Simulation summary

Mg2Y3Sc (P4/mmm), +3% uniaxial strain along [100]
functional: MS-PBEl
density of states within about 0.2 eV of the Fermi energy: 1.501 states/eV per atom